Relaxed structures from a DFT study of interstitial B at the Si core of the basal 30° Shockley partial in SiC (P63mc)

They can include metastable forms and reference structures, such as a clean host or a free molecule. Learned potentials proposed many of the starting structures, and made any amorphous part.

The defect in the perfect supercell (BC448Si448, net moment 1 μB), relaxed in r2SCAN:
897
Lattice="18.6574 -20.1532 -1.5388 18.6574 20.1532 1.5388 0 0 12.3107" pbc="T T T"
Si 17.72 -17.547 -0.07
C 17.746 -15.68 -0.038
Si 15.974 -15.089 -0.019
Si 21.319 -15.118 0.003
C 15.982 -13.208 -0.009
C 21.322 -13.227 -0.001
Si 14.208 -12.585 -0.006
Si 19.546 -12.592 -0.006
Si 24.878 -12.596 0.001
C 14.213 -10.694 -0.003
C 19.547 -10.698 -0.003
C 24.878 -10.702 0
Si 10.662 -10.076 0
Si 15.992 -10.074 -0.003
Si 21.324 -10.077 -0.002
Si 26.654 -10.078 0.001
C 10.664 -8.188 0.002
C 15.994 -8.186 -0.001
C 21.324 -8.188 -0.001
C 26.654 -8.189 0
Si 7.11 -7.558 0.005
Si 12.441 -7.556 0.001
Si 17.771 -7.556 -0.001
Si 23.101 -7.558 -0.001
Si 28.43 -7.558 0.001
C 7.111 -5.663 0.007
C 12.443 -5.662 0.002
C 17.772 -5.662 0
C 23.101 -5.663 -0.001
C 28.43 -5.664 -0.001
Si 5.333 -5.039 0.01
Si 10.666 -5.039 0.004
Si 15.996 -5.039 0.001
Si 21.324 -5.039 -0.001
Si 26.653 -5.04 -0.001
Si 31.982 -5.041 -0.001
C 5.334 -3.151 0.013
C 10.669 -3.151 0.006
C 15.997 -3.15 0.002
C 21.324 -3.151 -0.001
C 26.652 -3.151 -0.003
C 31.978 -3.152 -0.006
Si 3.556 -2.515 0.016
Si 8.892 -2.52 0.009
Si 14.221 -2.519 0.004
Si 19.548 -2.519 0
Si 24.875 -2.52 -0.002
Si 30.2 -2.52 -0.006
C 3.554 -0.622 0.025
C 8.896 -0.626 0.011
C 14.222 -0.625 0.005
C 19.547 -0.625 0.001
C 24.873 -0.625 -0.002
C 30.184 -0.625 -0.015
C 35.515 -0.618 -0.028
Si 5.334 -0.003 0.017
Si 10.671 -0.001 0.008
Si 15.997 -0.001 0.003
Si 21.323 -0.001 0
C 18.582 -18.128 1.445
C 0.864 -0.62 1.419
Si 20.418 -17.653 1.541
C 15.101 -15.731 1.525
C 20.431 -15.745 1.54
Si 18.653 -15.114 1.526
C 13.324 -13.223 1.533
C 18.656 -13.224 1.532
C 23.989 -13.226 1.539
Si 16.879 -12.591 1.532
Si 22.211 -12.597 1.538
C 11.55 -10.7 1.538
C 16.881 -10.697 1.535
C 22.212 -10.702 1.537
Si 13.326 -10.074 1.538
Si 18.659 -10.075 1.536
Si 23.989 -10.078 1.538
C 8 -8.19 1.542
C 13.329 -8.187 1.54
C 18.659 -8.187 1.538
C 23.989 -8.189 1.538
C 29.319 -8.189 1.54
Si 9.776 -7.558 1.541
Si 15.106 -7.556 1.538
Si 20.436 -7.557 1.538
Si 25.765 -7.558 1.539
C 9.778 -5.664 1.543
C 15.107 -5.662 1.54
C 20.436 -5.663 1.538
C 25.765 -5.664 1.538
C 31.095 -5.663 1.539
Si 8.002 -5.041 1.545
Si 13.331 -5.039 1.541
Si 18.66 -5.039 1.539
Si 23.989 -5.04 1.538
Si 29.317 -5.04 1.538
C 8.004 -3.152 1.548
C 13.333 -3.15 1.543
C 18.66 -3.151 1.539
C 23.988 -3.151 1.537
C 29.316 -3.15 1.535
Si 11.556 -2.52 1.545
Si 16.884 -2.519 1.541
Si 22.212 -2.52 1.538
Si 27.539 -2.52 1.536
Si 32.863 -2.519 1.531
C 6.233 -0.628 1.549
C 11.559 -0.625 1.546
C 16.884 -0.625 1.542
C 22.211 -0.625 1.538
C 27.535 -0.625 1.535
C 32.819 -0.623 1.506
Si 8.007 -0.002 1.548
Si 13.334 -0.001 1.544
Si 18.66 -0.001 1.54
Si 23.986 -0.001 1.537
Si 29.309 0 1.531
Si 34.568 0.012 1.478
C 2.656 1.884 1.548
C 8.002 1.887 1.546
C 13.332 1.888 1.543
C 18.66 1.887 1.54
C 23.987 1.887 1.537
C 29.312 1.888 1.531
C 34.619 1.907 1.502
Si 9.778 2.518 1.545
Si 15.108 2.519 1.542
Si 20.435 2.518 1.539
Si 25.763 2.519 1.535
Si 31.086 2.522 1.526
C 4.441 4.411 1.544
C 9.776 4.413 1.543
C 15.106 4.413 1.542
C 20.435 4.413 1.54
C 25.764 4.413 1.536
C 31.091 4.417 1.529
Si 7.998 5.036 1.543
Si 13.329 5.037 1.542
Si 18.659 5.036 1.541
Si 23.987 5.037 1.538
Si 29.315 5.039 1.533
C 7.997 6.926 1.541
C 13.328 6.926 1.542
C 18.658 6.925 1.542
C 23.988 6.925 1.54
C 29.317 6.928 1.535
Si 11.551 7.557 1.542
Si 16.882 7.556 1.542
Si 22.212 7.556 1.541
Si 27.541 7.557 1.538
C 11.551 9.452 1.541
C 16.882 9.451 1.543
C 22.213 9.45 1.544
C 27.543 9.452 1.54
Si 13.328 10.075 1.541
Si 18.659 10.075 1.545
Si 23.99 10.075 1.543
C 13.327 11.964 1.541
C 18.658 11.964 1.548
C 23.99 11.964 1.545
Si 15.104 12.594 1.543
Si 20.436 12.595 1.547
C 15.102 14.489 1.543
C 20.434 14.491 1.549
Si 18.655 15.113 1.549
Si 16.873 17.635 1.535
Si 6.227 -2.523 1.551
Si 2.647 0 1.568
Si 4.439 2.515 1.55
C 18.65 16.998 1.552
Si 37.074 0.182 2.712
C 35.425 -0.611 3.002
Si 17.754 -17.628 3.054
C 17.765 -15.735 3.073
Si 15.989 -15.111 3.068
Si 21.322 -15.119 3.077
C 15.991 -13.223 3.071
C 21.323 -13.228 3.076
Si 14.214 -12.593 3.072
Si 19.546 -12.595 3.072
Si 24.878 -12.596 3.078
C 14.215 -10.699 3.075
C 19.547 -10.7 3.074
C 24.878 -10.702 3.078
Si 10.662 -10.077 3.078
Si 15.993 -10.075 3.075
Si 21.324 -10.078 3.076
Si 26.654 -10.078 3.078
C 10.664 -8.189 3.08
C 15.994 -8.187 3.077
C 21.324 -8.189 3.077
C 26.654 -8.189 3.078
Si 7.113 -7.562 3.082
Si 12.441 -7.557 3.079
Si 17.771 -7.557 3.076
Si 23.101 -7.558 3.077
Si 28.43 -7.558 3.078
C 7.117 -5.668 3.084
C 12.443 -5.663 3.08
C 17.772 -5.662 3.077
C 23.101 -5.664 3.077
C 28.43 -5.663 3.077
Si 5.341 -5.048 3.088
Si 10.667 -5.04 3.082
Si 15.995 -5.039 3.079
Si 21.324 -5.04 3.077
Si 26.653 -5.04 3.076
Si 31.983 -5.038 3.078
C 5.344 -3.161 3.091
C 10.669 -3.151 3.083
C 15.996 -3.15 3.08
C 21.324 -3.151 3.077
C 26.652 -3.151 3.075
C 31.982 -3.148 3.074
Si 3.567 -2.539 3.095
Si 8.893 -2.521 3.086
Si 14.22 -2.519 3.081
Si 19.548 -2.519 3.078
Si 24.875 -2.52 3.076
Si 30.203 -2.519 3.074
C 3.582 -0.649 3.097
C 8.897 -0.626 3.086
C 14.221 -0.625 3.082
C 19.547 -0.625 3.079
C 24.874 -0.625 3.076
C 30.198 -0.624 3.072
Si 5.353 -0.009 3.09
Si 10.671 -0.001 3.084
Si 15.996 -0.001 3.081
Si 21.323 -0.001 3.077
Si 26.649 -0.001 3.074
Si 31.971 0.002 3.067
C 5.335 1.883 3.089
C 10.668 1.888 3.083
C 15.995 1.888 3.08
C 21.323 1.887 3.078
C 26.65 1.888 3.073
C 31.976 1.891 3.065
Si 7.113 2.517 3.085
Si 12.444 2.519 3.082
Si 17.771 2.519 3.079
Si 23.099 2.518 3.076
Si 28.426 2.519 3.071
Si 33.75 2.527 3.058
C 7.111 4.413 3.082
C 12.442 4.414 3.081
C 17.771 4.413 3.08
C 23.099 4.413 3.077
C 28.428 4.414 3.072
Si 5.333 5.038 3.08
Si 10.665 5.037 3.081
Si 15.994 5.037 3.08
Si 21.323 5.036 3.078
Si 26.652 5.037 3.074
Si 31.98 5.042 3.069
C 10.663 6.926 3.08
C 15.993 6.926 3.081
C 21.323 6.925 3.08
C 26.653 6.926 3.076
Si 8.886 7.557 3.079
Si 14.217 7.557 3.081
Si 19.547 7.556 3.081
Si 24.877 7.556 3.078
Si 30.205 7.559 3.075
C 24.878 9.45 3.08
C 8.886 9.452 3.079
C 14.217 9.452 3.08
C 19.547 9.45 3.083
Si 10.662 10.075 3.079
Si 15.994 10.076 3.082
Si 21.324 10.074 3.082
Si 26.655 10.075 3.079
C 15.994 11.966 3.082
C 21.325 11.963 3.084
Si 12.438 12.595 3.079
Si 17.771 12.598 3.087
Si 23.101 12.594 3.084
C 17.771 14.497 3.093
C 23.101 14.491 3.088
Si 15.991 15.116 3.081
Si 21.322 15.116 3.089
C 15.99 17.005 3.077
C 21.319 17.01 3.092
Si 19.537 17.646 3.085
B 0.909 -0.207 4.02
C 18.668 -18.292 4.593
Si 20.447 -17.638 4.627
C 15.1 -15.739 4.605
C 20.433 -15.742 4.618
Si 18.658 -15.112 4.608
C 13.326 -13.226 4.611
C 18.658 -13.225 4.611
C 23.99 -13.226 4.618
Si 16.881 -12.594 4.61
Si 22.213 -12.597 4.615
C 11.551 -10.701 4.616
C 16.881 -10.699 4.613
C 22.212 -10.702 4.615
Si 13.328 -10.076 4.615
Si 18.659 -10.076 4.613
Si 23.989 -10.078 4.616
C 8 -8.192 4.621
C 13.329 -8.188 4.617
C 18.659 -8.188 4.615
C 23.989 -8.189 4.616
C 29.319 -8.189 4.617
Si 9.777 -7.559 4.619
Si 15.106 -7.556 4.616
Si 20.436 -7.558 4.615
Si 25.765 -7.559 4.616
C 9.78 -5.665 4.621
C 15.107 -5.662 4.617
C 20.436 -5.663 4.616
C 25.765 -5.664 4.615
C 31.095 -5.663 4.616
Si 8.004 -5.042 4.624
Si 13.331 -5.039 4.619
Si 18.66 -5.039 4.616
Si 23.988 -5.04 4.615
Si 29.318 -5.04 4.615
C 8.008 -3.154 4.626
C 13.333 -3.151 4.62
C 18.66 -3.15 4.617
C 23.988 -3.151 4.615
C 29.317 -3.151 4.613
Si 6.233 -2.524 4.631
Si 11.557 -2.52 4.622
Si 16.884 -2.519 4.618
Si 22.212 -2.52 4.616
Si 27.54 -2.52 4.614
Si 32.87 -2.517 4.613
C 6.243 -0.627 4.633
C 11.558 -0.625 4.623
C 16.884 -0.625 4.619
C 22.211 -0.625 4.616
C 27.537 -0.625 4.613
C 32.869 -0.622 4.607
Si 8.014 -0.001 4.626
Si 13.333 -0.001 4.621
Si 18.66 -0.001 4.618
Si 23.986 -0.001 4.614
Si 29.312 0 4.611
Si 34.647 0.006 4.597
C 2.685 1.898 4.643
C 8.006 1.888 4.624
C 13.332 1.888 4.62
C 18.659 1.887 4.618
C 23.987 1.887 4.614
C 29.314 1.888 4.609
C 34.641 1.891 4.6
Si 4.46 2.529 4.632
Si 9.781 2.519 4.622
Si 15.107 2.519 4.619
Si 20.435 2.518 4.617
Si 25.762 2.519 4.612
Si 31.09 2.521 4.606
C 4.449 4.42 4.62
C 9.777 4.414 4.62
C 15.106 4.413 4.619
C 20.435 4.413 4.617
C 25.764 4.413 4.613
C 31.093 4.415 4.607
Si 8 5.038 4.62
Si 13.329 5.037 4.62
Si 18.659 5.036 4.618
Si 23.987 5.037 4.615
Si 29.316 5.038 4.611
C 7.998 6.927 4.618
C 13.328 6.926 4.619
C 18.658 6.925 4.619
C 23.988 6.925 4.617
C 29.318 6.927 4.613
Si 11.552 7.557 4.619
Si 16.881 7.556 4.62
Si 22.212 7.555 4.619
Si 27.541 7.557 4.615
C 22.213 9.449 4.62
C 11.551 9.452 4.618
C 16.881 9.451 4.62
C 27.543 9.451 4.618
Si 13.328 10.075 4.619
Si 18.659 10.073 4.621
Si 23.991 10.072 4.619
C 13.327 11.964 4.618
C 18.659 11.961 4.623
C 23.993 11.958 4.62
Si 15.104 12.595 4.62
Si 20.435 12.591 4.623
C 15.103 14.491 4.62
C 20.437 14.487 4.629
Si 18.662 15.123 4.634
Si 16.878 17.65 4.612
Si 2.812 0.007 4.685
C 18.672 17.039 4.659
C 1.191 -0.914 5.189
Si 17.769 -17.636 6.138
C 17.768 -15.742 6.142
Si 15.99 -15.115 6.143
C 15.992 -13.226 6.148
Si 14.215 -12.594 6.15
Si 19.547 -12.594 6.149
C 30.203 -0.625 6.148
C 35.554 -0.64 6.137
Si 31.979 -0.001 6.144
C 31.979 1.888 6.144
Si 28.426 2.52 6.148
Si 33.755 2.52 6.141
C 28.428 4.414 6.149
Si 31.981 5.039 6.146
Si 21.324 -15.117 6.156
C 21.324 -13.227 6.153
Si 24.879 -12.596 6.157
C 14.216 -10.7 6.153
C 19.547 -10.699 6.151
C 24.878 -10.701 6.156
Si 10.662 -10.077 6.155
Si 15.993 -10.075 6.152
Si 21.325 -10.077 6.153
Si 26.655 -10.078 6.156
C 10.664 -8.189 6.157
C 15.994 -8.187 6.154
C 21.324 -8.189 6.154
C 26.654 -8.189 6.155
Si 7.113 -7.562 6.161
Si 12.441 -7.557 6.156
Si 17.771 -7.556 6.154
Si 23.101 -7.558 6.155
Si 28.431 -7.559 6.155
C 7.118 -5.669 6.164
C 12.444 -5.663 6.158
C 17.772 -5.662 6.155
C 23.101 -5.664 6.154
C 28.43 -5.664 6.154
Si 5.344 -5.047 6.167
Si 10.668 -5.04 6.16
Si 15.995 -5.038 6.156
Si 21.324 -5.039 6.154
Si 26.653 -5.04 6.154
Si 31.983 -5.04 6.155
C 5.353 -3.16 6.173
C 10.671 -3.152 6.162
C 15.996 -3.15 6.157
C 21.324 -3.151 6.154
C 26.652 -3.151 6.152
C 31.982 -3.151 6.151
Si 3.583 -2.522 6.177
Si 8.895 -2.521 6.165
Si 14.22 -2.519 6.159
Si 19.548 -2.519 6.156
Si 24.875 -2.52 6.153
Si 30.205 -2.52 6.151
C 3.667 -0.623 6.227
C 8.9 -0.625 6.167
C 14.221 -0.625 6.16
C 19.547 -0.625 6.156
C 24.874 -0.625 6.153
Si 5.402 0.004 6.197
Si 10.673 -0.001 6.163
Si 15.996 -0.001 6.158
Si 21.323 -0.001 6.155
Si 26.649 -0.001 6.151
C 5.354 1.892 6.17
C 10.669 1.888 6.162
C 15.995 1.888 6.158
C 21.323 1.887 6.155
C 26.65 1.888 6.151
Si 7.124 2.523 6.165
Si 12.444 2.519 6.16
Si 17.771 2.518 6.157
Si 23.099 2.518 6.153
C 7.115 4.417 6.161
C 12.442 4.414 6.159
C 17.771 4.413 6.157
C 23.099 4.413 6.154
Si 5.336 5.039 6.16
Si 10.665 5.038 6.159
Si 15.994 5.037 6.158
Si 21.323 5.036 6.156
Si 26.651 5.037 6.152
C 10.664 6.926 6.158
C 15.993 6.925 6.158
C 21.323 6.924 6.157
C 26.653 6.925 6.154
Si 8.886 7.557 6.157
Si 14.216 7.556 6.158
Si 19.547 7.555 6.158
Si 24.877 7.556 6.156
Si 30.206 7.558 6.152
C 19.547 9.449 6.16
C 24.878 9.449 6.158
C 8.886 9.452 6.156
C 14.216 9.451 6.158
Si 10.662 10.075 6.157
Si 15.993 10.074 6.159
Si 21.325 10.071 6.16
Si 26.655 10.074 6.157
C 15.992 11.962 6.159
C 21.327 11.959 6.162
Si 12.438 12.595 6.157
Si 17.769 12.59 6.161
Si 23.11 12.582 6.163
C 17.769 14.485 6.167
C 23.12 14.468 6.167
Si 15.993 15.114 6.157
Si 21.349 15.076 6.17
C 21.37 16.944 6.176
C 15.993 17.008 6.152
Si 19.591 17.497 6.263
Si 18.652 -20.147 7.729
C 18.652 -18.259 7.684
Si 20.435 -17.635 7.699
C 15.099 -15.736 7.679
C 20.433 -15.74 7.694
Si 18.657 -15.112 7.682
C 13.325 -13.225 7.688
C 18.658 -13.224 7.686
C 23.99 -13.228 7.695
Si 16.881 -12.592 7.687
Si 22.213 -12.596 7.693
C 11.55 -10.7 7.694
C 16.882 -10.698 7.69
C 22.213 -10.701 7.692
Si 13.327 -10.076 7.692
Si 18.659 -10.074 7.69
Si 23.989 -10.078 7.694
C 8 -8.191 7.699
C 13.329 -8.188 7.694
C 18.659 -8.187 7.692
C 23.989 -8.189 7.694
C 29.319 -8.19 7.695
Si 9.777 -7.559 7.697
Si 15.106 -7.556 7.693
Si 20.436 -7.557 7.693
Si 25.765 -7.559 7.694
C 9.78 -5.665 7.699
C 15.107 -5.662 7.695
C 20.436 -5.663 7.693
C 25.765 -5.664 7.693
C 31.095 -5.664 7.694
Si 8.005 -5.042 7.702
Si 13.331 -5.039 7.697
Si 18.66 -5.039 7.694
Si 23.988 -5.04 7.693
Si 29.317 -5.04 7.692
C 8.011 -3.154 7.706
C 13.333 -3.151 7.698
C 18.66 -3.15 7.695
C 23.988 -3.151 7.692
C 29.316 -3.152 7.69
Si 6.239 -2.522 7.711
Si 11.557 -2.52 7.701
Si 16.884 -2.519 7.696
Si 22.211 -2.52 7.693
Si 27.539 -2.52 7.69
Si 32.87 -2.523 7.691
C 6.267 -0.627 7.731
C 11.559 -0.625 7.702
C 16.884 -0.625 7.697
C 22.21 -0.625 7.693
C 27.537 -0.625 7.689
C 32.87 -0.627 7.682
Si 2.69 -0.007 7.727
Si 8.026 -0.001 7.715
Si 13.334 -0.001 7.699
Si 18.66 -0.001 7.695
Si 23.985 -0.001 7.691
Si 29.312 -0.001 7.686
Si 34.646 -0.005 7.681
C 2.673 1.883 7.707
C 8.01 1.889 7.705
C 13.332 1.888 7.699
C 18.659 1.887 7.696
C 23.986 1.887 7.692
C 29.313 1.888 7.685
C 34.648 1.885 7.676
Si 4.452 2.517 7.703
Si 9.783 2.521 7.702
Si 15.108 2.519 7.697
Si 20.435 2.518 7.694
Si 25.761 2.519 7.689
Si 31.089 2.521 7.682
C 4.445 4.413 7.697
C 9.778 4.415 7.699
C 15.107 4.413 7.697
C 20.435 4.413 7.695
C 25.763 4.413 7.691
C 31.091 4.415 7.684
Si 8.001 5.039 7.699
Si 13.33 5.037 7.698
Si 18.659 5.036 7.696
Si 23.987 5.037 7.693
Si 29.315 5.039 7.688
C 7.999 6.927 7.697
C 13.328 6.925 7.697
C 18.658 6.924 7.697
C 23.988 6.925 7.695
C 29.318 6.927 7.691
Si 11.551 7.557 7.697
Si 16.881 7.555 7.697
Si 22.212 7.555 7.696
Si 27.541 7.557 7.693
C 16.881 9.449 7.698
C 22.213 9.449 7.699
C 11.551 9.451 7.696
C 27.543 9.451 7.696
Si 13.327 10.075 7.697
Si 18.658 10.071 7.699
Si 23.991 10.071 7.699
C 13.327 11.964 7.696
C 18.657 11.958 7.702
C 23.994 11.957 7.703
Si 15.104 12.593 7.697
Si 20.438 12.583 7.705
C 15.104 14.49 7.697
C 20.439 14.473 7.708
Si 18.649 15.068 7.727
Si 16.883 17.613 7.698
C 0.899 -0.629 7.801
C 18.638 16.931 7.753
Si 18.661 20.126 7.83
Si 17.756 -17.616 9.208
C 17.761 -15.725 9.217
Si 15.985 -15.106 9.218
Si 21.322 -15.115 9.234
C 15.989 -13.219 9.225
C 21.323 -13.226 9.231
Si 14.212 -12.591 9.227
Si 19.548 -12.588 9.224
Si 24.878 -12.597 9.235
C 14.215 -10.697 9.231
C 19.548 -10.695 9.227
C 24.877 -10.702 9.233
Si 10.662 -10.076 9.233
Si 15.992 -10.074 9.229
Si 21.325 -10.076 9.231
Si 26.654 -10.078 9.234
C 10.664 -8.189 9.235
C 15.994 -8.186 9.231
C 21.325 -8.188 9.232
C 26.654 -8.19 9.233
Si 7.111 -7.559 9.238
Si 12.441 -7.556 9.234
Si 17.771 -7.556 9.231
Si 23.101 -7.558 9.232
Si 28.43 -7.559 9.233
C 7.113 -5.664 9.24
C 12.444 -5.663 9.236
C 17.772 -5.662 9.233
C 23.101 -5.663 9.232
C 28.429 -5.664 9.232
Si 5.336 -5.04 9.242
Si 10.668 -5.04 9.238
Si 15.996 -5.038 9.234
Si 21.324 -5.039 9.232
Si 26.653 -5.04 9.231
Si 31.981 -5.041 9.233
C 5.339 -3.152 9.246
C 10.671 -3.152 9.241
C 15.997 -3.15 9.235
C 21.324 -3.151 9.232
C 26.651 -3.152 9.229
C 31.979 -3.152 9.229
Si 3.562 -2.519 9.25
Si 8.896 -2.52 9.245
Si 14.221 -2.519 9.237
Si 19.548 -2.519 9.233
Si 24.875 -2.52 9.23
Si 30.202 -2.52 9.228
C 14.221 -0.625 9.238
C 19.547 -0.625 9.234
C 24.872 -0.626 9.229
C 30.199 -0.625 9.223
C 35.531 -0.625 9.225
Si 10.676 -0.001 9.245
Si 15.997 -0.001 9.236
Si 21.323 -0.001 9.233
Si 26.647 -0.001 9.227
Si 31.974 0 9.218
C 5.339 1.887 9.244
C 10.67 1.888 9.241
C 15.996 1.888 9.236
C 21.323 1.887 9.233
C 26.648 1.888 9.227
C 31.977 1.89 9.218
Si 7.115 2.518 9.242
Si 12.445 2.519 9.239
Si 17.772 2.518 9.235
Si 23.099 2.518 9.231
Si 28.423 2.52 9.224
Si 33.753 2.522 9.214
C 7.111 4.414 9.238
C 12.442 4.414 9.237
C 17.771 4.413 9.235
C 23.1 4.413 9.232
C 28.426 4.414 9.226
Si 5.333 5.036 9.237
Si 10.665 5.038 9.238
Si 15.994 5.037 9.236
Si 21.323 5.036 9.234
Si 26.651 5.037 9.229
Si 31.979 5.041 9.222
C 10.663 6.926 9.236
C 15.993 6.925 9.236
C 21.324 6.924 9.236
C 26.653 6.926 9.232
Si 8.886 7.557 9.236
Si 14.216 7.555 9.236
Si 19.547 7.555 9.236
Si 24.876 7.556 9.234
Si 30.206 7.559 9.229
C 14.214 9.449 9.236
C 19.547 9.448 9.238
C 24.878 9.449 9.238
C 8.886 9.452 9.234
Si 10.662 10.075 9.235
Si 15.991 10.07 9.237
Si 21.325 10.071 9.239
Si 26.655 10.074 9.236
C 15.988 11.957 9.238
C 21.326 11.957 9.243
Si 12.438 12.594 9.234
Si 17.766 12.578 9.247
Si 23.103 12.591 9.24
C 23.105 14.487 9.243
Si 15.99 15.106 9.241
Si 21.327 15.11 9.243
C 15.988 16.997 9.237
C 21.329 17.003 9.247
C 3.574 -0.626 9.263
C 8.906 -0.626 9.252
Si 5.35 -0.003 9.253
C 17.76 14.463 9.259
Si 19.547 17.623 9.267
C 18.638 -18.246 10.743
Si 18.653 -15.09 10.75
Si 34.628 0.005 10.749
Si 20.425 -17.631 10.774
C 15.09 -15.727 10.754
C 20.427 -15.735 10.772
C 13.322 -13.221 10.765
C 18.659 -13.209 10.759
C 23.988 -13.229 10.773
Si 16.878 -12.586 10.763
Si 22.211 -12.597 10.771
C 11.549 -10.699 10.771
C 16.88 -10.694 10.767
C 22.212 -10.701 10.77
Si 13.326 -10.073 10.77
Si 18.659 -10.074 10.768
Si 23.989 -10.078 10.771
C 7.999 -8.189 10.776
C 13.329 -8.186 10.772
C 18.659 -8.187 10.77
C 23.989 -8.189 10.771
C 29.318 -8.19 10.773
Si 9.776 -7.558 10.775
Si 15.106 -7.556 10.771
Si 20.436 -7.557 10.771
Si 25.765 -7.559 10.772
C 9.777 -5.663 10.776
C 15.108 -5.662 10.773
C 20.436 -5.663 10.771
C 25.765 -5.664 10.771
C 31.093 -5.665 10.772
Si 8.001 -5.04 10.779
Si 13.332 -5.039 10.774
Si 18.66 -5.039 10.772
Si 23.989 -5.04 10.771
Si 29.317 -5.041 10.77
C 8.003 -3.151 10.782
C 13.334 -3.151 10.776
C 18.66 -3.15 10.772
C 23.988 -3.151 10.77
C 29.314 -3.152 10.767
Si 6.226 -2.52 10.786
Si 11.558 -2.519 10.779
Si 16.884 -2.519 10.774
Si 22.212 -2.52 10.771
Si 27.538 -2.52 10.768
Si 32.865 -2.52 10.766
C 0.891 -0.626 10.764
C 6.231 -0.626 10.792
C 11.562 -0.625 10.781
C 16.884 -0.625 10.774
C 22.21 -0.625 10.771
C 27.532 -0.626 10.764
C 32.855 -0.623 10.757
Si 2.671 -0.002 10.791
Si 8.007 -0.002 10.786
Si 13.335 -0.001 10.778
Si 18.66 -0.001 10.773
Si 23.986 -0.001 10.77
Si 29.305 0 10.759
C 2.664 1.888 10.78
C 8.002 1.887 10.781
C 13.333 1.888 10.777
C 18.66 1.887 10.773
C 23.986 1.887 10.77
C 29.309 1.889 10.76
C 34.636 1.896 10.751
Si 4.444 2.517 10.781
Si 9.779 2.519 10.779
Si 15.108 2.519 10.775
Si 20.435 2.518 10.772
Si 25.762 2.519 10.767
Si 31.083 2.523 10.755
C 4.442 4.412 10.776
C 9.776 4.413 10.776
C 15.107 4.413 10.775
C 20.435 4.413 10.773
C 25.764 4.413 10.768
C 31.088 4.417 10.759
Si 7.998 5.037 10.777
Si 13.33 5.037 10.776
Si 18.659 5.036 10.774
Si 23.987 5.036 10.771
Si 29.313 5.04 10.764
C 7.998 6.926 10.775
C 13.328 6.925 10.775
C 18.659 6.925 10.775
C 23.988 6.925 10.773
C 29.316 6.928 10.768
Si 11.551 7.557 10.775
Si 16.881 7.555 10.775
Si 22.212 7.555 10.775
Si 27.54 7.558 10.771
C 16.881 9.449 10.776
C 22.213 9.449 10.777
C 11.55 9.451 10.774
C 27.543 9.452 10.774
Si 13.327 10.074 10.774
Si 18.659 10.07 10.779
Si 23.99 10.074 10.776
C 13.325 11.962 10.774
C 18.66 11.956 10.783
C 23.991 11.963 10.779
Si 15.102 12.591 10.776
Si 20.436 12.591 10.78
C 15.099 14.486 10.777
C 20.435 14.487 10.783
Si 18.655 15.103 10.788
C 18.653 16.99 10.795
Si 16.878 17.63 10.775
Si 37.296 0.011 12.241
Si 26.649 -0.001 12.306
Si 31.95 0.003 12.285
C 5.331 1.886 12.322
C 10.668 1.887 12.317
C 15.996 1.888 12.314
C 21.323 1.887 12.311
C 26.649 1.887 12.306
C 31.965 1.892 12.291
Si 7.11 2.517 12.319
Si 12.443 2.519 12.315
Si 17.772 2.519 12.313
Si 23.099 2.518 12.309
Si 28.425 2.52 12.302
Si 33.735 2.533 12.282
C 7.109 4.412 12.315
C 12.441 4.413 12.315
C 17.771 4.413 12.313
C 23.1 4.412 12.31
C 28.427 4.414 12.304
Si 5.331 5.035 12.315
Si 10.664 5.037 12.315
Si 15.994 5.037 12.314
Si 21.323 5.036 12.312
Si 26.651 5.037 12.307
Si 31.974 5.045 12.298
C 10.663 6.926 12.314
C 15.993 6.925 12.314
C 21.324 6.924 12.313
C 26.652 6.926 12.309
Si 8.886 7.556 12.313
Si 14.216 7.556 12.314
Si 19.547 7.555 12.315
Si 24.876 7.556 12.312
Si 30.204 7.561 12.307
C 19.548 9.449 12.317
C 8.885 9.451 12.312
C 14.216 9.451 12.313
C 24.878 9.451 12.314
Si 10.662 10.075 12.312
Si 15.993 10.073 12.315
Si 21.324 10.074 12.316
Si 26.654 10.075 12.313
C 15.992 11.961 12.315
C 21.325 11.963 12.319
Si 12.438 12.594 12.312
Si 17.768 12.59 12.319
Si 23.102 12.595 12.318
C 17.766 14.483 12.324
C 23.102 14.49 12.32
Si 15.989 15.111 12.315
Si 21.324 15.114 12.322
C 15.985 17 12.31
C 21.324 17.004 12.325
Si 19.544 17.631 12.325
